{"formula": "alpha′-InAg3", "case": "(311)-oriented surface, film 7.5 angstroms in thickness", "xc": "DFT-r2SCAN", "surface energy [J m-2]": 0.90}
{"formula": "trigonal TaHf4Se10", "sg": "P-3m1", "case": "Bi substitutional on Hf (Bi_Hf) (site 1 of 2), 6.25% Bi-doped", "xc": "r2SCAN+D3(BJ)", "density of states N(E) averaged over approximately E_F ± 0.4 eV [states/eV per atom]": 0.210}
{"formula": "tetragonal NbHf4N4", "sg": "I4/m", "xc": "HSEsol", "density of states N(E) averaged over approximately E_F ± 0.2 eV [states/eV per atom]": 0.244}
{"formula": "trigonal RhNaK2H6", "sg": "P-3m1", "case": "neutral vacancy on the H sublattice (V_H), calculated in a cell of 30 atoms", "xc": "GW (G₀W₀@r2SCAN)", "remark": "doubtful", "theoretical max. energy gap near E_F [eV]": 2.603}
{"formula": "monoclinic ordered In0.25Al0.75As0.25Sb0.75", "sg": "Pm", "case": "neutral vacancy on the In sublattice (V_In), calculated in a cell of 32 atoms", "xc": "DFT-HSE06", "theoretical max. energy gap near E_F [eV]": 0.264, "theoretical energy gap between occupied and unoccupied states [eV]": 0.000}
{"formula": "tetragonal Ir4Cr5", "sg": "I4/mmm", "xc": "DFT-PBEsol", "density of states N(E) averaged over approximately E_F ± 0.4 eV [states/eV per atom]": 1.240, "Γ-point frequency of the computational cell's topmost phonon branch [cm-1]": 273.2}
{"formula": "tetragonal ordered AlAs0.5Sb0.5", "sg": "I-42d", "xc": "DFT-HSE06", "theoretical max. energy gap near E_F [eV]": 1.843, "theoretical energy gap between occupied and unoccupied states [eV]": 1.843}
{"formula": "tetragonal ordered Cd0.2Hg0.8Se0.4Te0.6", "sg": "I-4m2", "xc": "DFT-PBEsol", "elastic stiffness constant C44 [GPa]": 19.05, "Poisson's ratio ν_H in the Hill approximation": 0.363, "polycrystalline longitudinal sound velocity [km s⁻¹]": 2.899, "transverse elastic wave velocity in the polycrystal [km s⁻¹]": 1.345, "θ_D^el [K]": 141.9}
{"formula": "BaAgAuS2", "sg": "C2/m", "case": "neutral Ba interstitial, 30-atom cell, from the pure elements", "xc": "PET-MAD-S 1.6 (machine-learned potential)", "formation enthalpy [eV]": 0.42}
{"formula": "Ni5Sn", "sg": "Cmmm", "xc": "DFT-HSE06", "remark": "doubtful", "magnetic moment per atom [μ_B/atom]": 0.57}
{"formula": "orthorhombic AlPt4Sc2Ge", "sg": "Amm2", "case": "(010)-oriented surface, film 8.8 angstroms in thickness", "xc": "DFT-r2SCAN", "E_vac − E_F [eV]": 4.06}
{"formula": "Zn5Cu4Pd", "case": "(110)-oriented slab, thickness of about 8 Å, with substitution of the outermost Zn by Al", "xc": "WC", "E_vac − E_F [eV]": 4.70}
{"formula": "monoclinic InCuSTe", "sg": "Cc", "case": "(010)-oriented surface, film 8.2 angstroms in thickness", "xc": "DFT-PBEsol", "surface energy [J m-2]": 0.39}
{"formula": "orthorhombic PdHfSi", "sg": "Pnma", "case": "(001)-oriented surface, film 3.8 angstroms in thickness", "xc": "DFT-r2SCAN", "theoretical band gap E_g [eV]": 0.00}
{"formula": "rhombohedral V2Mg3O8", "sg": "R-3m", "xc": "LDA+U", "theoretical min. direct gap [eV]": 3.769, "observed": "V2Mg3O8 (Cmce): optical gap 3.85 eV (fundamental absorption boundary, optical absorption)"}
{"formula": "orthorhombic Mn2La3N5", "sg": "Immm", "xc": "DFT-r2SCAN", "remark": "not the ground state", "magnetic moment per atom [μ_B/atom]": 0.60}
{"formula": "Ta4Mo", "case": "(001) film, about 8 Å thick ({100} on the underlying cubic axes), with Zr for the outermost Ta", "xc": "LDA (VWN)", "remark": "doubtful: a missing or small moment may come from starting with too little spin, or none", "magnetic moment per atom [μ_B/atom]": 0.00}
{"formula": "Ti3MoRh", "sg": "Cmcm", "case": "(001) surface, 6.6 Å film", "xc": "DFT-HSE06", "E_vac − E_F [eV]": 4.49}
{"formula": "MoW3Rh8", "sg": "Cm", "xc": "DFT-PBEsol", "polycrystalline longitudinal sound velocity [km s⁻¹]": 6.043, "transverse elastic wave velocity in the polycrystal [km s⁻¹]": 3.331, "θ_D^el [K]": 458.0}
{"formula": "cubic PtCaRa2O6", "sg": "Fm-3m", "case": "neutral Ra on the Ca site (Ra_Ca), calculated in a cell of 40 atoms", "xc": "DFT-HSE06", "density of states N(E) averaged over approximately E_F ± 0.4 eV [states/eV per atom]": 0.535}
{"formula": "rhombohedral KN3", "sg": "R-3m", "case": "(11-20)-oriented surface, film 4.1 angstroms in thickness", "xc": "DFT-PBEsol", "ionization energy [eV]": 5.29}
{"formula": "rhombohedral ZrNa2Cl6", "sg": "R-3", "case": "isolated sheet, 3-layer", "xc": "rVV10", "theoretical min. direct gap [eV]": 3.624}
{"formula": "monoclinic ordered Ga0.625Al0.375P0.25As0.75", "sg": "Pm", "xc": "r2SCAN0", "theoretical max. energy gap near E_F [eV]": 2.814, "theoretical energy gap between occupied and unoccupied states [eV]": 2.814}
{"formula": "orthorhombic NiCo", "sg": "Pnma", "case": "(100)-oriented surface, film 8.5 angstroms in thickness", "xc": "DFT-r2SCAN", "magnetic moment per atom [μ_B/atom]": 1.32}